Formula & System & Theory & Electron effective mass [m_e] \\
\hline
rhombohedral InSe & 2D form, N = 2 layers & r²SCAN+D4 & 0.17 \\